DFT results

Calculations on a (110)-oriented surface of PtNiSb4 in P2/m, monoclinic (6.3 Å film) with PBEsol+DMFT yield a calculated bandgap of 0.0 eV.
Calculations on a (010)-oriented surface of CoPt2Ni3 in Cm, monoclinic (3.9 Å film) with HISS yield a calculated bandgap of 0.0 eV.
Calculations on the (100) surface of Hf3CoGe2 in Pnma (5.3 Å film) with hybrid DFT (HSE06) yield a calculated bandgap of 0.0 eV.
With DFT-LDA, we obtain for Sr2MgP2 in Cmc2_1, orthorhombic a calculated bandgap of 1.2 eV.